Within PBEsol ΔSCF on r²SCAN+rVV10 geometries, a surface Mg atom (bonded to 5 O, and to Si of the adsorbate; 0.1 Å above the adsorbate-free surface's top heavy atom) beside the adsorbed product of the step Si2Cl6 → SiCl3* + SiCl3* (SiCl3 = trichlorosilyl) on bare (100) face of MgO (adsorbed at a surface density of 0.71 × 10¹⁴ per cm²) (remark: its lab check passed, but had no case like this; its calibration, in a metal, may not carry over; the product may have lower forms) is found to have a core-level Mg 2p3/2 binding energy (from the vacuum level of the adsorbate-free surface, calibrated to one measured line) of 53.58 eV.